Computed values

Crystal  Symmetry  Theory  Volume [Å³/atom]
Ca2PdRh3Ge2P2  C2  DFT (PBEsol)  16.7
Mo3As  Pm-3n  SG4  14.8
ordered LiHf0.25Ti0.75RhPb  P-43m  HSE06 hybrid DFT  16.1
ScAlN2  P4/nmm  DFT (PBEsol)  9.9
ZnGeO3  Pnma  PET-OMAD-S (machine-learned potential)  9.3
TaPt2Al5  Fmmm  DFT (PBEsol)  15.2
Sc5Ir4In  P4/mmm  r2SCAN meta-GGA  18.0
Ni3PtO8  P-3m1  rev-vdW-DF2  10.4
LaZnSi  P-6m2  r2SCAN meta-GGA  22.6
ordered Hf1.5Zr0.5CSn  P3m1  PET-MAD-S 1.6 (machine-learned potential)  17.5
K4Ag3AuZr2S8  C2  DFT (PBEsol)  25.3
ZrS2  P21/m  DFT (PBEsol)  19.6
Y2SiSe  I4_1/amd  MACE-MPA-0 (machine-learned potential)  24.8
Sc3Pt2Ag3  P-62m  HSE06 hybrid DFT  19.1
Mg3Lu2ScN3O3  C2/m  HSE06 hybrid DFT  11.5
RuNi4  I4/m  r2SCAN meta-GGA  11.0